{"compound": "KBa2SbO5", "space_group": "Immm", "system": "on the lattice of KBa2BiO5", "method": "DFT (PBEsol)", "remark": "without LO-TO splitting", "top optical phonon [cm-1]": 567}
{"compound": "W2CrFe", "space_group": "Fm-3m, cubic", "method": "DFT (PBEsol)", "remark": "without LO-TO splitting", "top optical phonon [cm-1]": 273}
{"compound": "HfZrSe2Te2", "space_group": "P-3m1, trigonal", "system": "ε_biax = +0.5% in the (0001) plane", "method": "vdW-DF3-opt1", "volume [Å³/atom]": 27.1}
{"compound": "Ag2InBS4", "space_group": "I-4, tetragonal", "method": "DFT (PBEsol)", "energy of formation [eV/atom]": -0.37}
{"compound": "Li2LaScTe4", "space_group": "P2/m, monoclinic", "method": "r2SCAN meta-GGA", "remark": "doubtful", "static permittivity": 31.3}
{"compound": "CaMgSF2", "space_group": "P4mm, tetragonal", "method": "HSE06 hybrid DFT", "computed smallest direct gap [eV]": 4.765}
{"compound": "Ba2Er2O5", "space_group": "C2/m", "method": "MACE-MPA-0 (machine-learned potential)", "lowest optical phonon at the zone centre (negative if imaginary) [cm⁻¹]": 77.31}
{"compound": "GeSiN2O", "space_group": "Cm, monoclinic", "system": "ε_biax = +1% in the (001) plane", "method": "PET-MAD-S 1.6 (machine-learned potential)", "volume [Å³/atom]": 13.0}
{"compound": "Sr4SbBiO", "space_group": "I4mm, tetragonal", "method": "DFT (PBEsol)", "lowest optical phonon at the zone centre (negative if imaginary) [cm⁻¹]": 57.48}
{"compound": "HfSe", "space_group": "P63/mmc, hexagonal", "method": "MS-PBEl", "volume [Å³/atom]": 18.9}
{"compound": "PdSnS4", "space_group": "C2/m", "method": "r2SCAN+D3(BJ)", "lowest optical phonon at the zone centre (negative if imaginary) [cm⁻¹]": 111.6}
{"compound": "CsRbCdZn2O4", "space_group": "Cm, monoclinic", "method": "AM05", "remark": "doubtful: it includes the strain energy of another functional's geometry", "energy of formation [eV/atom]": -1.20}